Relaxed structures from a DFT study of the reaction TiI4* → TiI3* + I* on Si-terminated C54-TiSi2(111) precovered with 5.9 I per nm²

They can include metastable forms and reference structures, such as a clean host or a free molecule. Learned potentials proposed many of the starting structures, and made any amorphous part.

A slab (I8Si48Ti24), relaxed in rev-vdW-DF2 with the first 30 atoms held:
80
Lattice="11.8869 0 0 -3.2621 11.4608 0 0 0 27.5" pbc="T T F"
Si 0.07 2.651 6
Si 6.014 2.651 6
Si 2.945 6.471 6
Si 8.889 6.471 6
Si -0.123 10.292 6
Si 5.82 10.292 6
Si 3.042 1.896 6.934
Si 8.986 1.896 6.934
Si -0.026 5.716 6.934
Si 5.917 5.716 6.934
Si 2.849 9.536 6.934
Si 8.792 9.536 6.934
Ti 5.072 0.384 7.256
Ti 11.016 0.384 7.256
Ti 2.004 4.204 7.256
Ti 7.947 4.204 7.256
Ti -1.065 8.024 7.256
Ti 4.879 8.024 7.256
Ti -0.968 3.448 8.19
Ti 4.975 3.448 8.19
Ti 1.907 7.269 8.19
Ti 7.85 7.269 8.19
Ti -1.162 11.089 8.19
Ti 4.782 11.089 8.19
Si 1.062 1.936 8.512
Si 7.005 1.936 8.512
Si 3.937 5.757 8.512
Si 9.88 5.757 8.512
Si 0.868 9.577 8.512
Si 6.812 9.577 8.512
Si 9.911 1.224 9.427
Si 0.905 5.026 9.437
Si 6.844 5.029 9.44
Si -2.137 8.844 9.448
Si 3.79 8.86 9.439
Si 3.947 1.227 9.459
Si 2.92 3.49 9.726
Si 8.845 3.486 9.72
Si -0.138 7.283 9.706
Si 5.779 7.261 9.706
Si 2.681 11.13 9.74
Si 8.657 11.106 9.704
Si -0.025 2.709 10.505
Si 2.799 6.516 10.493
Si 5.733 10.374 10.489
Si 5.946 2.678 10.641
Si 8.754 6.469 10.564
Si -0.188 10.331 10.675
Ti 7.694 8.767 11.032
Ti 7.989 1.166 11.11
Ti -1.055 4.997 11.126
Ti 4.853 5.001 11.104
Ti 1.857 8.819 11.144
Ti 1.989 1.162 11.235
Ti -1.27 7.958 11.84
Ti 10.943 0.403 11.964
Ti 7.824 4.162 11.996
Ti 1.913 4.289 11.985
Ti 4.864 8.062 11.954
Si -2.254 10.241 12.048
Ti 4.963 0.38 12.073
Si 3.916 2.77 12.092
Si 9.846 2.701 12.173
Si 6.813 6.496 12.177
Si 0.78 6.603 12.232
Si 3.756 10.336 12.205
Si 6.134 10.084 12.823
Si 0.251 2.533 12.864
Si 3.103 6.451 12.855
Si 9.076 6.305 13.016
Si 5.919 3.002 13.288
Si 0.343 9.197 13.289
I 2.884 0.363 14.021
I 6.588 0.077 14.568
I 8.976 4.217 14.802
I 4.622 7.425 14.826
I 1.327 3.806 14.882
I 7.546 11.108 14.866
I 5.227 3.444 15.725
I 0.813 8.488 15.662
